First-principles data

crystal	symmetry	case	theory	remark	surface formation energy [J/m²]
hexagonal C₂GaSTi₄ (112̄0) surface	No. 187	4.7 Å thick	PBEsol	-	2.56
hexagonal Al₃NiY₃Zn₂ (101̄0) surface	No. 189	12.0 Å thick	optB86b-vdW	doubtful: it includes the strain energy of another functional's geometry	1.47
CoPd	R-3m	(0001) surface, 8.4 Å film	GAM	doubtful: it includes the strain energy of another functional's geometry	0.90
monoclinic Au₂CoPdSn₄ (0 1 0) surface	No. 12	6.2 Å thick	MACE-MPA-0 (machine-learned potential)	-	0.80